DFT results

NaCd$_{2}$AlSe$_{3}$S in No. 8 by DFT (PBEsol) → θ$_{D}$ from the mean sound velocity 197.1 K
Au$_{2}$Al$_{2}$SSe$_{3}$ in No. 5 by DFT (PBEsol) → θ$_{D}$ from the mean sound velocity 170.4 K
MnNbAl in No. 194 by hybrid DFT (HSE06) → θ$_{D}$ from the mean sound velocity 453.4 K
In$_{4}$Al$_{3}$P$_{6}$Sb in No. 8 by PET-OMAD-S (machine-learned potential) → θ$_{D}$ from the mean sound velocity 315.8 K
Lu$_{3}$SeP$_{2}$ in No. 71 by DFT (r2SCAN) → θ$_{D}$ from the mean sound velocity 334.4 K
CaBi$_{2}$ZrO$_{6}$ in No. 148 by SG4 → θ$_{D}$ from the mean sound velocity 349.0 K
K$_{2}$PdF$_{3}$Br in No. 38 by DFT (r2SCAN) → θ$_{D}$ from the mean sound velocity 208.6 K
SrLuAgSe$_{3}$ in No. 12 by PET-MAD-S 1.6 (machine-learned potential) → θ$_{D}$ from the mean sound velocity 220.0 K
Rb$_{2}$BeO$_{2}$ in No. 139 by DFT (PBEsol) → θ$_{D}$ from the mean sound velocity 217.2 K
Zn$_{2}$SiO$_{4}$ in No. 164 by SOGGA → θ$_{D}$ from the mean sound velocity 424.2 K; vs experimental value: Zn2SiO4 (willemite, R-3): Debye temperature = 815 K (298 K, calorimetric, effective value from room-temperature heat capacity)
NiP$_{2}$ in No. 58 by PET-OMAD-S (machine-learned potential) → θ$_{D}$ from the mean sound velocity 525.0 K
GaAlBP3 in C2221 by PET-MAD-S 1.6 (machine-learned potential) → θ$_{D}$ from the mean sound velocity 599.8 K
Ge$_{2}$SnS$_{4}$ in No. 12 by PET-OMAD-S (machine-learned potential) → θ$_{D}$ from the mean sound velocity 286.6 K
TiGe$_{3}$C$_{4}$ in No. 160 by GFN1-xTB (tight binding) → θ$_{D}$ from the mean sound velocity 560.2 K
Ti$_{4}$CN$_{3}$ in No. 47 by DFT (r2SCAN) → θ$_{D}$ from the mean sound velocity 966.9 K
Sr$_{2}$Sn$_{3}$O$_{8}$ in No. 12 by MACE-MPA-0 (machine-learned potential) → θ$_{D}$ from the mean sound velocity 368.2 K